Calculated properties

formula & space group & system & functional & remark & result \\
\hline
Mg2SeBr2 & R-3m & - & r2SCAN+rVV10 & - & rms displacement at 298 K (Mg, c) 0.128 Å; rms displacement at 298 K (Mg, perpendicular to c) 0.110 Å; rms displacement at 298 K (Se, c) 0.108 Å; rms displacement at 298 K (Se, perpendicular to c) 0.093 Å; rms displacement at 298 K (Br, c) 0.114 Å; rms displacement at 298 K (Br, perpendicular to c) 0.112 Å \\
Sr$_{4}$IrO$_{6}$ & R$\bar{3}$c & O(1s) photoemission peak & hybrid DFT (HSE06) & - & binding energy from the valence band top 527.57 eV \\
cubic Laves phase LaMg$_{2}$ & - & - & DFT (r2SCAN) & - & phonon-limited resistivity at 300 K 54.0 μΩ cm \\
La$_{2}$Si$_{4}$CN$_{6}$ & Pnma & - & DFT (r2SCAN) & has imaginary modes & electronic permittivity 5.70; refractive index 2.39; birefringence 0.065; reflectance below the gap 0.168; electronic polarisability 23.5 Å³ per formula unit; highest polar longitudinal frequency 1028 cm-1 \\
LaNbO$_{4}$ & I4$_{1}$/a & - & DFT (r2SCAN) & - & rms displacement along one axis at 0 K (La) 0.033 Å; rms displacement along one axis at 0 K (Nb) 0.036 Å; rms displacement along one axis at 0 K (O) 0.061 Å \\
Sc$_{2}$Te$_{3}$ & R$\bar{3}$ & - & r2SCAN+rVV10 & - & rms displacement along one axis at 0 K (Sc) 0.049 Å; rms displacement along one axis at 0 K (Te) 0.039 Å \\
Zr$_{2}$TiSe$_{6}$ & C2/m & - & HSE06 with spin–orbit coupling & - & undoped Seebeck coefficient (best conducting, 300 K) 291 μV/K; undoped Seebeck coefficient (best conducting, 600 K) 64 μV/K; undoped Seebeck coefficient (best conducting, 900 K) 11 μV/K; undoped Seebeck coefficient (second, 300 K) 277 μV/K; undoped Seebeck coefficient (second, 600 K) 143 μV/K; undoped Seebeck coefficient (second, 900 K) 102 μV/K \\
ScZn12 & I4/mmm & - & DFT (r2SCAN) & - & plasma energy 5.8 eV; root mean square Fermi speed 1.02 ×10⁶ m/s; coupling weighted logarithmic mean phonon energy 13 meV; coupling weighted root mean square phonon energy 16 meV; lambda times mean square phonon energy 70 meV²; phonon energy below which half of lambda lies 13 meV \\
BaAg$_{2}$GeTeS$_{3}$ & P1 & - & r2SCAN+rVV10 and r2SCAN & signs depend on the cell's orientation & piezoelectric strain coefficient (d11) -12.9 pC/N; piezoelectric strain coefficient (d12) 9.4 pC/N; piezoelectric strain coefficient (d13) -7.5 pC/N; piezoelectric strain coefficient (d14) 2.1 pC/N; piezoelectric strain coefficient (d15) 11.5 pC/N; piezoelectric strain coefficient (d16) 6.0 pC/N \\
Ba$_{2}$CdB$_{6}$O$_{12}$ & R$\bar{3}$ & - & DFT (r2SCAN) & - & volume 12.2 Å³/atom \\
CaGaAlSe4 & P4/nbm & - & r2SCAN and r2SCAN+rVV10 & - & highest polar longitudinal frequency 421 cm-1 \\
CsCoCl$_{3}$ & P6$_{3}$/mmc & at T = 300 K & r2SCAN+U+rVV10 & - & cubic forces at classical thermal displacements percent of harmonic 27; four phonon percent of heat carrying phonons scattering 15; tunnelling percent of conductivity 9 \\
BeS & P63mc & - & DFT (r2SCAN) & - & elastic constant (C11) 197 GPa; elastic constant (C12) 56.4 GPa; elastic constant (C13) 39.1 GPa; elastic constant (C33) 215 GPa; elastic constant (C44) 62.2 GPa \\
ThB$_{4}$O$_{8}$ & C2/c & at T = 300 K & DFT (r2SCAN) & - & median free path (heat carriers) 40 nm; median speed (heat carriers) 3.1 km/s; median lifetime (heat carriers) 14 ps \\
β1-Cu$_{3}$Al & Fm$\bar{3}$m & electron transport & r2SCAN with spin–orbit coupling & The undoped crystal's own electrons and holes change the coefficient by 10 μV/K or more up to 10²¹ per cm³ at 300 K, up to 10²¹ at 600 K and up to 10²¹ at 900 K, and the second set's often at heavier doping and lower temperature too. Those values hang on the overlap, and on giving electrons and holes the same relaxation time. r2SCAN can close a real gap & Seebeck coefficient at 600 K (doping 1e+18 per cm³) 0 μV/K; Seebeck coefficient at 600 K (doping 1e+19 per cm³) 0 μV/K; Seebeck coefficient at 600 K (doping 1e+20 per cm³) 0 μV/K; Seebeck coefficient at 600 K (doping 1e+21 per cm³) 0 μV/K \\
PbSnTe$_{2}$ & R3m & electron transport & HSE06 with spin–orbit coupling & - & Seebeck coefficient at 900 K (doping 1e+18 per cm³) -56 μV/K; Seebeck coefficient at 900 K (doping 1e+19 per cm³) -96 μV/K; Seebeck coefficient at 900 K (doping 1e+20 per cm³) -195 μV/K; Seebeck coefficient at 900 K (doping 1e+21 per cm³) -82 μV/K \\